DFT results

crystal & symmetry & system & functional & remark & result & measured \\
\hline
WC-type CrC & P-6m2, hexagonal & - & DFT (r2SCAN) & - & volume 8.2 Å³ per atom & - \\
InGe2As & I-42d & start: HSE06 & G0W0@HSE06 with spin-orbit coupling & - & margin of the class by G0W0 0.15 eV; inversion energy by G0W0 (negative if inverted) -0.32 eV; lasting inversion energy by G0W0 -0.15 eV & - \\
cobalt boride (Co$_{3}$B$_{2}$) & Pnnm, orthorhombic & - & DFT-PBEsol & - & formation energy -0.32 eV per atom & - \\
zirconium tungsten oxide (ZrWO$_{4}$) & Pmn2$_{1}$, orthorhombic & - & DFT (r2SCAN) & - & net magnetic moment 0.00 μB per atom & - \\
Mn3FeAl4 & P4/mmm & - & DFT (r2SCAN) & - & density 5.01 g/cm³; energy above competing phases 14 meV/atom; cohesive energy 3.89 eV/atom; states at Fermi level 0.48 per eV per atom & - \\
Li$_{2}$MnVO$_{4}$F & Pnma, orthorhombic & element: Li & r2SCAN+U & - & mean binding energy of the Li 4.25 eV; mean voltage for removing all the Li 4.25 V; swelling with the Li, against the emptied crystal 9.2 %; energy above rivals with all the Li removed 181 meV per atom; specific energy as a cathode for Li 1123 Wh/kg & - \\
titanium germanide (TiGe$_{3}$) & Cmcm, orthorhombic & - & DFT (r2SCAN) & - & density 6.58 g/cm³; energy above competing phases 150 meV/atom; cohesive energy 4.26 eV/atom; states at Fermi level 0.30 per eV per atom & - \\
magnesium gold fluoride (Mg$_{2}$AuF$_{6}$) & P4$_{2}$/mnm, tetragonal & - & hybrid DFT (HSE06) & - & computed least direct gap 2.61 eV & - \\
hafnium nickel boride (Hf$_{4}$NiB) & C2/m, monoclinic & - & DFT (r2SCAN) & - & formation energy -0.38 eV per atom & - \\
cobalt tin boride (Co$_{10}$SnB$_{3}$) & Fm-3m, cubic & - & DFT (r2SCAN) & - & volume 10.2 Å³ per atom & - \\
Cu3Si & Pmmn & - & r2SCAN+rVV10 & - & formation energy -0.07 eV per atom & Cu3Si (phase not stated): formation enthalpy -13.6 kJ/mol \\
Sr$_{2}$GeO$_{3}$ & Pbca, orthorhombic & - & DFT (r2SCAN) & - & net magnetic moment 0.00 μB per atom & - \\
K2Ba2Fe3Ru5As4P4 & Cmm2 & no spin & DFT (r2SCAN) & - & density 5.98 g/cm³; cohesive energy 4.45 eV/atom; states at Fermi level 0.464 per eV per atom & - \\
copper vanadium oxide (CuV$_{8}$O$_{20}$) & Amm2, orthorhombic & (102)-oriented surface & DFT (r2SCAN) & may be polar & surface energy 0.43 J/m² & - \\
Li$_{12}$AgTi$_{5}$Si$_{6}$O$_{29}$ & P4mm, tetragonal & - & hybrid DFT (HSE06) & - & computed band gap 1.04 eV & - \\
copper scandium oxide (CuSc$_{2}$O$_{4}$) & P2$_{1}$/c, monoclinic & - & DFT (r2SCAN) & - & computed least direct gap 1.52 eV & - \\
intermetallic Ca$_{2}$MnAl$_{3}$ & P6$_{3}$/mmc, hexagonal & - & DFT (r2SCAN) & - & formation energy -0.32 eV per atom & - \\
NiGeWO$_{6}$ & Pnc2, orthorhombic & - & r2SCAN+U & - & computed band gap 2.50 eV & - \\
Zr$_{6}$MnRu$_{3}$Al$_{2}$O$_{2}$ & P4mm, tetragonal & - & DFT (r2SCAN) & the magnetic order is undecided & largest atomic moment 3.55 μB; magnetisation 0.16 T; size of the spin polarisation at Fermi level 15 %; lead of parallel spins over the best other order 0.0 meV per magnetic atom & - \\
Ni2Sc2O5 & P-3m1 & - & r2SCAN+U & - & net magnetic moment 0.00 μB per atom & - \\
SnIrTeSe$_{6}$ & P2/m, monoclinic & - & r2SCAN+rVV10 & - & formation energy -0.26 eV per atom & - \\
Ti3InBi & P4/nmm & - & r2SCAN+rVV10 & - & largest atomic moment 0.73 μB; magnetisation 0.00 T; size of the spin polarisation at Fermi level 0.00 %; lead of parallel spins over the best other order -17.5 meV per magnetic atom & - \\
copper ruthenium oxide (Cu$_{5}$RuO$_{4}$) & C2/c, monoclinic & - & DFT (r2SCAN) & - & net magnetic moment 0.00 μB per atom & - \\
nickel osmium oxide (NiOs$_{2}$O$_{6}$) & P4$_{2}$/mnm, tetragonal & - & DFT (r2SCAN) & - & net magnetic moment 0.00 μB per atom & - \\
PbAu$_{2}$O$_{3}$(O$_{2}$) & P-1, triclinic & - & r2SCAN+rVV10 & - & volume 14.0 Å³ per atom & - \\
BiCuO2 & R-3m & - & hybrid DFT (HSE06) & - & computed band gap 1.67 eV & - \\
cesium manganese tin chloride (Cs$_{2}$MnSnCl$_{6}$) & Fm-3m, cubic & - & hybrid DFT (HSE06) & - & net magnetic moment 0.00 μB per atom & - \\
Li$_{2}$Sc$_{3}$AsS$_{4}$ & R-3m, rhombohedral & - & DFT (r2SCAN) & - & density 3.15 g/cm³; energy above competing phases 12 meV/atom; cohesive energy 4.92 eV/atom & - \\
GaSbO$_{3}$ & R-3, rhombohedral & - & r2SCAN+rVV10 & - & net magnetic moment 0.00 μB per atom & - \\
intermetallic Co$_{2}$CuGa$_{4}$ & P4/mmm, tetragonal & - & DFT (r2SCAN) & - & net magnetic moment 0.00 μB per atom & - \\
platinum vanadium telluride (PtV$_{2}$Te$_{3}$) & P3m1, trigonal & - & r2SCAN+rVV10 & - & net magnetic moment 0.01 μB per atom & - \\
intermetallic RhIn$_{2}$ & Fm-3m, cubic & - & DFT (r2SCAN) & - & shear modulus 32 GPa; Young's modulus 86 GPa & - \\